Simulation summary

ordered PbS0.25Se0.5Te0.25 (I-42m) by r²SCAN → crystallographic density D_x 5.836 g/cm3, average nearest-neighbor distance 2.920 Å, lattice parameter a 6.878 Å, c lattice constant 13.79 Å, mean bond length between the Pb site and its 4 nearest neighbours 2.985 Å
Be4ZnTe5 (I-4m2) by PET-OMat-S+D3(BJ) (machine-learned potential) → formation enthalpy -0.32 eV per atom
Mg2Ru2O7 (Fd-3m) by DFT-LDA (remark: doubtful: it includes the strain energy of another functional's geometry) → formation enthalpy -1.84 eV per atom
α-PbO2-type SnO2 by HSE → photon energy at which the absorption coefficient reaches 10 μm⁻¹ 4.944 eV, optical reflectivity at a wavelength of 589 nm 10.39 %, refractive index at a wavelength of 589 nm 1.951, 589 nm extinction coefficient 0.000, refractive index at a wavelength of 193 nm 2.169, 193 nm extinction coefficient 0.361 [observed: SnO2 (rutile, P42/mnm): refractive index = 2.006]
AgCuF6 (P312) by LAK (remark: doubtful: it includes the strain energy of another functional's geometry) → formation enthalpy -1.49 eV per atom
Li3Mg (Fm-3m) by DFT-LDA → electronic density of states near the Fermi level (within about 0.2 eV) 0.528 states/eV per atom, average v_F 7.295 10⁵ m/s
SrCu6F8 (R-3), (0001) biaxial strain, ε = +0.75% by r²SCAN → mean atomic volume 12.5 Å3/atom
Cu4Zn5 (I4/mmm) by r²SCAN → electronic density of states near the Fermi level (within about 0.2 eV) 0.204 states/eV per atom
InBi (P4/nmm), (110) biaxial strain, ε = +2.4% by r²SCAN (remark: doubtful) → strain-induced change in total energy 4.576 meV atom⁻¹
SiH4 (I-43m), at 1 gigapascals by HSE06+D3 → calculated E_gap 7.80 eV
Ba5ZnCd5 (Amm2), (001) biaxial strain, ε = +1% by HSE → electronic density of states near the Fermi level (within about 0.4 eV) 0.793 states/eV per atom, strain-induced change in total energy 0.827 meV atom⁻¹, mean in-plane normal stress in the tension-positive convention 0.346 GPa
AgAuCl4 (C2/m) by HSE06+BSE → binding energy E_bind of the lowest momentum-direct exciton 0.800 eV, photon energy of the first optically allowed exciton resonance 1.364 eV, photon energy at which the absorption coefficient reaches 10 μm⁻¹ 1.405 eV
TiFe3PtNi (Amm2) by GGA-PBEsol (remark: doubtful) → electronic density of states near the Fermi level (within about 0.2 eV) 0.698 states/eV per atom, spin polarization near E_F -15.08 %, largest local spin magnetic moment μ_spin 2.327 Bohr magnetons
MgAg2SnTe3Se (Amm2), 42% unlike-species pairs, Cm ordering by r²SCAN+rVV10 (remark: doubtful: it includes the strain energy of another functional's geometry) → formation enthalpy -0.38 eV per atom
SrCu2S2 (I4/mmm) by PET-OMAD-S (machine-learned potential) → C44 24.62 GPa, isotropic Poisson ratio (VRH) 0.310, longitudinal wave velocity of the polycrystalline aggregate 4.746 km/s, transverse sound velocity v_t of the polycrystalline aggregate 2.489 km/s, Debye temperature from elastic wave velocities 321.4 K
Lu2IrCo (P4/mmm), at 2.5 gigapascals by r²SCAN → electronic density of states near the Fermi level (within about 0.2 eV) 0.356 states/eV per atom, average v_F 6.131 10⁵ m/s, spin polarization near E_F 4.35 %, largest local spin magnetic moment μ_spin 1.288 Bohr magnetons
Hf3Ga2 (P4/mbm) by GGA-PBEsol → electronic density of states near the Fermi level (within about 0.2 eV) 1.010 states/eV per atom
ordered In0.5Al0.5As (P3m1), constrained to the InAlP2 lattice by GGA-PBEsol → average nearest-neighbor distance 2.432 Å, mean bond length between the As site and its 4 nearest neighbours 2.459 Å
α-TeO2 (P41212) by SCAN+rVV10 → hole eff. mass (directional harmonic avg.) 2.820 m_e, median optical excitation energy 6.272 eV
Ta3B4 (Immm) by rev-vdW-DF2 → electronic density of states near the Fermi level (within about 0.2 eV) 0.267 states/eV per atom
FeIr3 (Pm-3m) by r²SCAN → magnetic moment 0.94 μ_B/atom
Mn4FePtPd4 (P4mm) by GGA-PBEsol (remark: not the ground state) → electronic density of states near the Fermi level (within about 0.2 eV) 0.547 states/eV per atom, spin polarization near E_F -11.31 %, Voigt–Reuss–Hill shear modulus 63.14 GPa, Young's modulus E in the Hill approximation 168.4 GPa, C11 234.9 GPa, C12 109.6 GPa
Zr2PtNiSi4 (Cmc21), 100% unlike-species pairs, Cmc21 ordering by r²SCAN → mean atomic volume 15.9 Å3/atom
WMoCo (P3m1) by EAM (force field) → frequency of the lowest Γ-point optical mode (negative values denote imaginary frequencies) 75.00 cm-1